With GGA-PBEsol, we obtain for Cd2Fe3Ga in P4/mmm, #123 (remark: doubtful) a density of electronic states g(E) within roughly 0.2 eV on either side of the Fermi level of 0.940 states/eV per atom and a spin polarization around the Fermi energy of -56.42 %. With PBEsol+SOC, we obtain for La6Pt2Au in P-31m a density of electronic states g(E) within roughly 0.2 eV on either side of the Fermi level of 1.464 states/eV per atom.